{"formula": "Ti3AlN4", "sg": "P-43m", "xc": "DFT (r2SCAN)", "density of states within about 0.4 eV of the Fermi level [states/eV per atom]": 0.460}